gas-phase reaction Bi(NMe2)3 + H2O → Bi(NMe2)2(OH) + HNMe2 / ωB97M-V//PBE0-D3(BJ) (remark: not checked against measurements) / reaction enthalpy at 298 K: -27.9 kJ/mol / Gibbs energy of reaction at 298 K and 1 bar: -38 kJ/mol / Gibbs energy of reaction at 500 K and 1 bar: -45 kJ/mol / Gibbs energy of reaction at 700 K and 1 bar: -53 kJ/mol
alpha-Si3N4, Br atom occupying a N lattice site (Br_N), on the 6c site with 3 Si neighbours at a mean 1.73 Å / r²SCAN / Bader charge of the Br atom (defect charge +2): -0.80 e / Bader charge of the Br atom (defect charge 0): -0.72 e / Bader charge of the Br atom (defect charge -1): -0.69 e / Bader charge of the Br atom (defect charge -2): -0.72 e / Bader charge of the Br atom (defect charge -3): -0.70 e
homogeneous gas reaction WOCl4 + HI → W(OH)Cl4I (addition route) / ωB97X-D3(BJ) / H-I distance (broken bond, in the product): 2.87 Å / H-I Mayer bond order (broken bond, in the product): 0.00 / W-I distance (new bond in the product): 2.69 Å / W-I Mayer bond order (new bond in the product): 1.05 / H-O distance (new bond in the product): 0.97 Å / H-O Mayer bond order (new bond in the product): 0.91
aqueous complexation equilibrium VO2(H2O)4⁺ + C2H2O4 = VO(C2HO4)(OH)(H2O)2⁺ + 2 H2O, ligand, in any protonation state: oxalate / r2SCAN-D4/SMD//B3LYP-D4 with no outer waters (remark: not checked against measurements, and ωB97M-V/SMD's mean absolute error on binding constants is 8.1 log units) / log10 of the equilibrium constant at 25 °C: 0.2
H atom loss from gas-phase RhHF2⁻ to give RhF2⁻ / ωB97M-V//ωB97X-D3(BJ) (remark: not checked against measurements) / dissociation energy at 0 K: 2.48 eV
perovskite cell of 8 SrHfO3 units with 6 of its strontium atoms replaced by barium, one quasi-random cell, stress-free, space group P2/m / r2SCAN+rVV10 (remark: not checked against measurements; its symmetry isn't settled) / effective coordination number of Sr: 11.3 / largest displacement of Sr from its ideal site: 0.01 Å / mean bond length of Hf: 2.079 Å / shortest bond of Hf: 2.065 Å / effective coordination number of Hf: 6 / largest displacement of Hf from its ideal site: 0.02 Å
adsorbate-free Cu (111) facet, C atom (bonded to H and 2 C; one of 3 alike) of intact adsorbed pyridine, coverage 1.14 per nm² / RPBE ΔSCF on r2SCAN+rVV10 geometries (remark: its lab check passed, but had no case like this; a charge-transfer final state, so the main line may lie higher) / core-level C 1s binding energy (from the Fermi level, calibrated to one measured line): 284.96 eV
CH3CH2CH3* → CH3CHCH3* + H* on the Mo/Si-terminated (110) surface of tetragonal MoSi2 / r2SCAN+rVV10//rev-vdW-DF2 (remark: not checked against measurements) / reaction energy (each species adsorbed separately): 0.49 eV
polar orthorhombic (Pca21) ZrO2 with Mg on 3.12% of the cation sites and compensating vacancies on 1.56% of the O sites, clamped to the polar phase's (001) plane at 0% biaxial strain, in its own lowest orientation, one quasi-random Zr31MgO63 cell / r²SCAN (remark: not checked against measurements) / energy relative to the polar Pca21 film: 0.0 meV per formula unit
HfSiO4 in I41/amd, B on Si's site / r2SCAN with HSE06 band edges (remark: this method missed its lab check) / highest stable charge: 1 e / lowest stable charge: -1 e
TaC in Fm-3m, no. 225, mode I cleavage on (110), cut between atomic planes 1.58 Å apart, with Ta and C outermost on both sides / r²SCAN / density of broken bonds: 28.4 per nm² / longitudinal elastic stiffness along the plane's normal: 643 GPa
gas-phase In⁻ formation from In(SiH3)⁻ by SiH3 elimination / ωB97M-V//ωB97X-D3(BJ) (remark: not checked against measurements; an atom's spin-orbit lowering may be too small) / dissociation energy at 0 K: 2.54 eV
initially bare Si0.5Ge0.5(100), with buckled dimers (p(2×2)), after adsorbing 9.8 F per nm², removal of one surface atom as GeF4(g), 1.23 nm² cell / RPBE//r2SCAN+rVV10 (remark: not checked against measurements; a rebuilt layer, which a real surface needn't reach; an upper bound; one random arrangement of the alloy) / removal energy (at the easiest site found, with any ligands taken from the surface): 4.96 eV
InF3(01-12), reaction InBr2* + F* → In vacancy + InFBr2(g) at a top In atom (originally bonded to 6 F), 1.17 nm² cell / ωB97M-V//r2SCAN+rVV10 (remark: not checked against measurements; a state may be metastable) / desorption energy of the etch product: 3.72 eV
an isolated pair of neutral Mo and Te atoms, lowest electronic state found, spin-unrestricted / scalar-relativistic r2SCAN / expectation value of S² (0.35 Å apart): 2.02 / expectation value of S² (0.4 Å apart): 2.02 / expectation value of S² (0.45 Å apart): 2.32 / expectation value of S² (0.5 Å apart): 12.02 / expectation value of S² (0.6 Å apart): 2.01 / expectation value of S² (0.7 Å apart): 0.00
reaction (CF3)2CO(g) → CF3C(O)CF2(g) + F(g), parent molecule: hexafluoroacetone / r2SCAN-D4//ωB97X-D3(BJ) (remark: not checked against measurements) / bond dissociation energy at 0 K: 4.49 eV
vacancy of P in free-standing monolayer phosphorene / HSE (remark: such sites, shapes and spins missed their lab check) / net spin moment (charge +1): 0.0 μB / net spin moment (charge 0): 1 μB / net spin moment (charge -1): 0.0 μB
Sc-substituted GaN in the layered hexagonal phase, kept flat, with Sc at 58.3% cation-site occupancy, stress-free, one quasi-random Sc28Ga20N48 cell / HSE06 on r2SCAN+rVV10 geometries (remark: not checked against measurements) / highest filled level relative to the wurtzite phase's (aligned at the anions): 0.58 eV / lowest empty level relative to the wurtzite phase's (aligned at the anions): -0.44 eV
pseudomorphic Re film on Pt(110) / RPBE (remark: the same calculation in r2SCAN+rVV10 missed its lab check on wetting) / energy per atom to add monolayer 1 from the unstrained bulk metal (negative if it wets): 0.91 eV / change in surface energy from the first monolayer, against the bulk metal: 1.29 J/m² / binding energy per atom of the first monolayer against free atoms (positive if bound): 6.13 eV / energy per atom to bury the first monolayer under the substrate's top layer: -0.97 eV
a free-standing (110) film of 6 cation layers cut from tetragonal (P42/nmc) Hf0.5Zr0.5O2, indexed on a 3.6 × 3.6 × 5.2 Å cell, Hf and Zr in alternate planes, with 1 H2O taken up on each face per 26 Å² cell / r2SCAN+rVV10 (remark: not checked against measurements) / energy of the crystal that it was cut from relative to the bulk monoclinic (P21/c) phase: 94.9 meV per cation
the gas-phase oxidative addition Co(CO)3 + HI → CoHI(CO)3 / transition-state theory with Eckart tunneling on ωB97M-V//ωB97X-D3(BJ) (remark: this method missed its lab check on rates; overstated, as the saddle lies below the reactants; may be far slower at low pressure) / log10 of the rate constant in cm³ molecule⁻¹ s⁻¹ (100 °C, high-pressure limit): -10.1 / log10 of the rate constant in cm³ molecule⁻¹ s⁻¹ (200 °C, high-pressure limit): -10.5 / log10 of the rate constant in cm³ molecule⁻¹ s⁻¹ (300 °C, high-pressure limit): -10.9 / log10 of the rate constant in cm³ molecule⁻¹ s⁻¹ (400 °C, high-pressure limit): -11.1
gas-phase dissociation MoCpH(CO)2 → MoCpH(CO) + CO / r2SCAN-D4//ωB97X-D3(BJ) (remark: not checked against measurements; a ground state's spin is unsure) / bond dissociation energy at 0 K: 2.36 eV
substoichiometric antipolar Pbca HfO2 missing 1.56% of its oxygen atoms, with the vacancies uncompensated, clamped to the polar phase's (001) plane at -2% biaxial strain, in its own lowest orientation, Hf32O63 cell / r²SCAN (remark: not checked against measurements) / energy relative to the polar Pca21 film: -44.6 meV per formula unit
amorphous oxide of In and Zn in the atomic ratio 1:3, In atom (bonded to 5 O; 3.32 Å from the defect) at interstitial H (charge +1; as a hydroxyl; nearest metals Zn at 2.5 Å, Zn at 2.5 Å, Zn at 2.6 Å, Zn at 2.6 Å and Zn at 2.6 Å) / r²SCAN (remark: such values missed their lab check, which had only other elements; a learned potential made the glass; includes a lasting rearrangement of the glass) / quadrupole coupling C_Q of ¹¹⁵In: 77 MHz / field-gradient asymmetry η: 0.70
a-InGaZnO4 (cooling rate 3 K/ps), Zn atom (with a share of the trapped electrons; neighbours O at 1.97, 1.99 and 2.17 Å; nearest metal Ga at 2.66 Å; 1.49 Å from the defect) at an O vacancy (charge 0; the missing O was bonded to 1 Ga and 2 Zn; nearest metals Zn at 1.5 Å, Ga at 1.7 Å, Zn at 1.9 Å, Zn at 3.2 Å and Zn at 3.5 Å) / r²SCAN (remark: such values missed their lab check; a learned potential made the glass) / quadrupole coupling C_Q of ⁶⁷Zn: 13.6 MHz / field-gradient asymmetry η: 0.48
reaction Ir(EtCp)(cod)(g) + AlCl3(g) + 6 H2(g) → IrAl(s) + 15/2 C2H4(g) + 3 HCl(g), cod: 1,5-cyclooctadiene / ωB97M(2) with measured sublimation enthalpies and rev-vdW-DF2's formation energy of the solid (remark: the same calculation in ωB97M-V missed its lab check) / reaction enthalpy at 298 K: 4.70 eV
Ti(CH3C(CH3)O)(ads) on TiN(100) (N/Ti-terminated) / RPBE//rev-vdW-DF2 (remark: the same calculation in rev-vdW-DF2 missed its lab check) / formation energy (against Ti(s), CH4(g), H2O(g) and H2(g)): 3.77 eV
aqueous-phase rupture of the Si–O linkage by the HF/H3O⁺ pair in hafnium silicate modeled as the cluster Si(OH)3-OHf(OH)3, 3 further explicit waters, etchant at 1 mol/L, its parts already together, associative path / LC-ωPBE-D3(BJ)/SMD//B3LYP-D4 (remark: this method missed its lab check; the metal has fewer neighbors than in many solids, so may react far more easily than its film; the metal may hold too few waters; forms with a further bridge, which can be much lower, were left out) / Gibbs energy barrier at 25 °C (largest rise from the reactants or any minimum reached first): 61.0 kJ/mol / log10 of the Eyring rate per bond in s⁻¹ (25 °C, 1 mol/L of preassociated etchant): 2.1
MoP in P-6m2, no. 187, freestanding (0001) thin film (t = 3.02 nm), 19 atomic layers, both faces Mo-terminated / r²SCAN (remark: not checked against measurements) / excess energy over the bulk crystal (0 K, surplus atoms referred to Mo metal): 0.198 eV/atom / excess energy per nominal surface area (0 K, surplus atoms referred to Mo metal): 3.33 J/m²
SiH2=NH → SiHNH + H (gas phase), parent molecule: silanimine / r2SCAN-D4//ωB97X-D3(BJ) (remark: not checked against measurements) / bond dissociation energy at 0 K: 3.23 eV
tetragonal (P42/nmc) phase of Hf0.5Zr0.5O2 doped with Be on 3.12% of cation sites, with 1.56% of the O sites vacant for charge compensation, clamped to the polar phase's (001) plane at +2% biaxial strain, in its own lowest orientation, one quasi-random Zr16Hf15BeO63 cell / r2SCAN+rVV10 (remark: the tetragonal cell is distorted, and is tetragonal only on average) / mean Bader charge of Be: 1.76 e / mean Bader charge of Hf: 2.73 e / mean Bader charge of Zr: 2.69 e / mean Bader charge of O: -1.36 e
zinc-blende InP in F-43m, Sb on In's site, charge +2, no free-carrier scattering, 1e20 defects/cm³ / r2SCAN + T-matrix and Boltzmann transport (remark: this method missed its lab check on dopants that give free carriers; the defect's scattering is probably a little low) / mean phonon-defect scattering rate from the force-constant change alone (0.5 THz): 0.0069 ns⁻¹ / mean phonon-defect scattering rate from the force-constant change alone (1 THz): 0.14 ns⁻¹ / mean phonon-defect scattering rate from the force-constant change alone (1.5 THz): 3.9 ns⁻¹ / mean phonon-defect scattering rate from the force-constant change alone (2 THz): 43 ns⁻¹ / mean phonon-defect scattering rate from the force-constant change alone (3 THz): 46 ns⁻¹